Calculations on orthorhombic ordered Ti<sub>3</sub>Te<sub>0.5</sub>S<sub>0.5</sub> (Amm2) (Amm2 ordered phase, 67% dissimilar pairs) with HISS+SOC (remark: doubtful: it includes the strain energy of another functional's geometry) yield a configurational energy relative to the ordered Amm2 structure containing 0% unlike pairs of 11.52 meV/atom.